First-principles data

At the RPBE level, the (43-74) twin boundary in Mg-type Ru (remark: not checked against measurements; a lower structure may exist; may depend on the cell's size) shows a work of separation of 4.25 J m-2.
At the HSE level, the Σ11 (113)[1-10] symmetric tilt grain boundary in diamond-cubic Si (remark: not checked against measurements) shows a work of separation of 2.74 J m-2.
According to RPBE, the Ir/Ir via interface, fcc (111) on both sides, with 3.5 Si atoms/nm² at the interface (listed from the bottom up, close-packed rows parallel, the two leads aligned) (remark: the same calculation in r2SCAN missed its lab check; an idealized interface; the parted faces rebuild) has a work of separation at the weakest cut of 3.75 J m-2.
At the RPBE level, the Rh/Rh via interface, fcc (001) on both sides, with 6.9 C atoms/nm² at the interface (listed from the bottom up, close-packed rows parallel) (remark: the same calculation in r2SCAN missed its lab check; an idealized interface) shows a work of separation at the weakest cut of 2.99 J m-2.
At the GGA-PBEsol level, bcc-Mo(110)/Si/bcc-Mo(110) with an interfacial Si areal density of 7.1 nm⁻² (listed from the bottom up, close-packed rows parallel) (remark: the same calculation in r2SCAN missed its lab check; an idealized interface; the parted faces rebuild; a lower structure may exist) shows a work of separation at the weakest cut of 5.05 J m-2.
At the r²SCAN level, the bcc Mo(110) / 7.5 Cl atoms per nm² / CsCl-type NiAl(110) junction (listed from the bottom up, matched at 9:6 surface cells, strained by up to 2.5%, each crystal's close-packed rows turned from the last one's by 16°) (remark: this method missed its lab check; an idealized interface) shows a work of separation at the weakest cut of 0.26 J m-2.
According to GGA-PBEsol, the (433) twin boundary in β-Sn (remark: not checked against measurements; a lower structure may exist; the work of separation may be too high; may not be converged; the cut leaves faces that lie above the crystal's plain ones; may depend on the cell's size; the boundary is a wide layer) has a work of separation of 0.96 J m-2.
At the GGA-PBEsol level, the CsCl-type NiAl Σ17 (410)[001] STGB (remark: not checked against measurements) shows a work of separation of 3.74 J m-2.
According to RPBE, the WC-type WC (0001) twin boundary (remark: not checked against measurements) has a work of separation of 8.06 J m-2.
According to RPBE, the Σ65 (11 3 0)[001] symmetric tilt grain boundary in bcc Ta (remark: not checked against measurements) has a work of separation of 3.40 J m-2.
According to GGA-PBEsol, the Σ3 asymmetric tilt GB in fcc Au, (55-7) plane of one grain facing (-1-13) of the other, tilt axis [1-10] (remark: not checked against measurements; a lower structure may exist; may depend on the cell's size) has a work of separation of 1.85 J m-2.
At the r²SCAN level, the CsCl-type RuAl Σ17 (223)[1-10] STGB (remark: not checked against measurements) shows a work of separation of 4.16 J m-2.
At the GGA-PBEsol level, the bcc Fe Σ13(320)[001] symmetric tilt GB (remark: not checked against measurements; may depend on the cell's size) shows a work of separation of 4.42 J m-2.
According to GGA-PBEsol, the Σ35 (513)[11-2] symmetric tilt grain boundary in bcc W (remark: not checked against measurements) has a work of separation of 5.15 J m-2.
At the GGA-PBEsol level, a Σ19 [1-10] symmetric tilt boundary on (331) planes in face-centered cubic Cu (remark: not checked against measurements) shows a work of separation of 2.87 J m-2.
At the r²SCAN level, the Σ15 (5-12)[11-2] symmetric tilt grain boundary in fluorite CoSi2 (remark: not checked against measurements; may include another fault beside the boundary; a lower structure may exist) shows a work of separation of 2.82 J m-2.
At the RPBE level, a Σ19 [1-10] symmetric tilt boundary on (116) planes in face-centered cubic Al (remark: not checked against measurements; a lower structure may exist; the cut leaves faces that lie above the crystal's plain ones) shows a work of separation of 1.42 J m-2.
At the HSE level, the (302) symmetric tilt boundary about the [010] axis in rutile-phase SnO2 (remark: not checked against measurements; a lower structure may exist) shows a work of separation of 1.42 J m-2.
At the RPBE level, the Al-terminated θ-CuAl2(110) / 3.3 C atoms per nm² / Al2-terminated θ-CuAl2(110) junction (listed from the bottom up, close-packed rows parallel) (remark: the same calculation in r2SCAN missed its lab check; an idealized interface) shows a work of separation at the weakest cut of 1.79 J m-2.
According to GGA-PBEsol, the (307)[010] symmetric tilt grain boundary in C11b MoSi2 (remark: not checked against measurements; the cut leaves faces that lie above the crystal's plain ones) has a work of separation of 3.98 J m-2.
At the r²SCAN level, the (113) twin boundary in C54 TiSi2 (with a the shortest axis and c the longest) (remark: not checked against measurements) shows a work of separation of 2.84 J m-2.
According to r²SCAN, the diamond-structure Ge asymmetric tilt GB (Σ = 3, GB planes (771) and (113), tilt axis [1-10]) (remark: not checked against measurements; a lower structure may exist; may not be converged) has a work of separation of 2.12 J m-2.
According to HSE, the Σ5 (430)/(100)[001] asymmetric tilt grain boundary in rock-salt MgO (remark: not checked against measurements) has a work of separation of 1.02 J m-2.
At the RPBE level, the D022 Al3Nb(112) / 2.4 O atoms per nm² / D022 Al3Nb(112) junction (listed from the bottom up, close-packed rows parallel, the two leads aligned) (remark: the same calculation in r2SCAN missed its lab check; an idealized interface) shows a work of separation at the weakest cut of 2.22 J m-2.
According to RPBE, the CsCl-type IrAl Σ19 (116)[1-10] symmetric tilt grain boundary (remark: not checked against measurements) has a work of separation of 3.49 J m-2.
According to r²SCAN, the Σ31 (7-32)[11-2] symmetric tilt grain boundary in rock-salt TiN (remark: not checked against measurements) has a work of separation of 2.60 J m-2.
According to r²SCAN, the twin boundary on (22-43) in WC-type MoP (remark: not checked against measurements) has a work of separation of 2.71 J m-2.
At the r²SCAN level, the Σ15 (5-12)[11-2] symmetric tilt grain boundary in fluorite NiSi2 (remark: not checked against measurements) shows a work of separation of 2.07 J m-2.
At the RPBE level, the (31-44) twin boundary in hcp Hf (remark: not checked against measurements; may depend on the cell's size) shows a work of separation of 2.65 J m-2.
At the RPBE level, the (22-41)[1-100] symmetric tilt grain boundary in hcp Re (remark: not checked against measurements; a lower structure may exist; the work of separation may be too high; may not be converged) shows a work of separation of 4.64 J m-2.
According to RPBE, the Σ13 (320)[001] symmetric tilt grain boundary in L12 Al3Sc (remark: not checked against measurements; a lower structure may exist; the cut leaves faces that lie above the crystal's plain ones) has a work of separation of 2.21 J m-2.